low-density a-InGaZnO4 model with ρ = 5.53 g·cm⁻³, In atom (bonded to 4 O at 2.04 to 2.11 Å), quenched structure 6, no defects / LAK on r2SCAN geometries (remark: such values missed their lab check, which had only other elements; a learned potential made the glass) / ¹¹⁵In quadrupolar coupling constant C_Q -185 MHz